First-principles data

B2GP-PLYP-D3(BJ)//ωB97X-D3(BJ) run on gas-phase electron-impact dissociative ionization SiH2(OSiH3) + e⁻ → H⁺ + SiH(OSiH3) + 2e⁻ (remark: not checked against measurements) finished: thermochemical threshold at 0 K = 16.02 eV
PBE0-D3(BJ)//ωB97X-D3(BJ) run on the gas-phase dissociative ionization e⁻ + GeMe(NH2)3 → GeMe(NH2)2⁺ + NH2 + 2 e⁻ (remark: not checked against measurements) finished: thermochemical threshold at 0 K = 9.50 eV
PBE0-D3(BJ)//ωB97X-D3(BJ) run on H⁻ formation from gaseous GeH3(OH) by electron-induced ion-pair dissociation, leaving GeH2(OH)⁺ (remark: not checked against measurements) finished: thermochemical threshold at 0 K = 10.35 eV
ωB97M-V//ωB97X-D3(BJ) run on gas-phase electron-impact dissociative ionization GeCl2(OH)2 + e⁻ → Cl⁺ + GeCl(OH)2 + 2e⁻ (remark: not checked against measurements) finished: thermochemical threshold at 0 K = 16.95 eV
B2GP-PLYP-D3(BJ)//ωB97X-D3(BJ) run on the gas-phase ion-pair formation e⁻ + MoO(NMe2) → MoO⁺ + NMe2⁻ + e⁻ (remark: not checked against measurements; a ground state's spin is unsure) finished: thermochemical threshold at 0 K = 10.70 eV
r2SCAN-D4//ωB97X-D3(BJ) run on gas-phase electron-impact dissociative ionization AsOBr2 + e⁻ → Br⁺ + AsOBr + 2e⁻ (remark: not checked against measurements) finished: thermochemical threshold at 0 K = 12.92 eV
ωB97M-V//ωB97X-D3(BJ) run on the gas-phase dissociative electron attachment e⁻ + ZnMePh → ZnPh⁻ + CH3 (remark: not checked against measurements) finished: thermochemical threshold at 0 K = 2.00 eV
B2GP-PLYP-D3(BJ)//ωB97X-D3(BJ) run on gas-phase dissociative electron attachment e⁻ + InMe3(py) → InMe2(py)⁻ (as loosely held pieces) + CH3, py: pyridine (remark: not checked against measurements) finished: thermochemical threshold at 0 K = 1.87 eV
ωB97M-V//ωB97X-D3(BJ) run on reaction Pt(PF3)4(g) + e⁻ → Pt(PF3)3⁺(g) + PF3⁻(g) + e⁻ (remark: not checked against measurements) finished: thermochemical threshold at 0 K = 10.02 eV
B2GP-PLYP-D3(BJ)//ωB97X-D3(BJ) run on the gas-phase dissociative electron attachment e⁻ + Hf(NMe2)3(OEt) → Hf(NMe2)2(OEt) + NMe2⁻ (remark: not checked against measurements) finished: thermochemical threshold at 0 K = 3.69 eV
ωB97M-V//ωB97X-D3(BJ) run on the gas-phase ion-pair formation e⁻ + O2CH → CO2⁺ + H⁻ + e⁻, parent molecule: the neutral radical of the formato ligand (remark: not checked against measurements) finished: thermochemical threshold at 0 K = 12.37 eV
PBE0-D3(BJ)//ωB97X-D3(BJ) run on gas-phase dissociative ionization e⁻ + Zn(OiPr)2 → Zn(OiPr)⁺ + OiPr + 2 e⁻ (remark: not checked against measurements) finished: thermochemical threshold at 0 K = 11.52 eV
ωB97M-V//ωB97X-D3(BJ) run on the gas-phase ion-pair formation e⁻ + GaBr3(CO) → GaBr3⁻ + CO⁺ + e⁻ (remark: not checked against measurements) finished: thermochemical threshold at 0 K = 12.42 eV
PBE0-D3(BJ)//ωB97X-D3(BJ) run on gas-phase dissociative electron attachment e⁻ + Hf(MeCp)2Me(OMe) → Hf(MeCp)2Me⁻ + OCH3 (remark: not checked against measurements) finished: thermochemical threshold at 0 K = 4.25 eV
r2SCAN-D4//ωB97X-D3(BJ) run on gas-phase dissociative electron attachment e⁻ + MeOCH2CH2OMe → CH2OMe⁻ (rearranged) + CH2OMe, parent molecule: 1,2-dimethoxyethane (remark: not checked against measurements) finished: thermochemical threshold at 0 K = 1.42 eV
B2GP-PLYP-D3(BJ)//ωB97X-D3(BJ) run on gas-phase ion-pair formation e⁻ + BCl3(NHMe2) → BCl3⁻ + HNMe2⁺ + e⁻ (remark: not checked against measurements) finished: thermochemical threshold at 0 K = 9.07 eV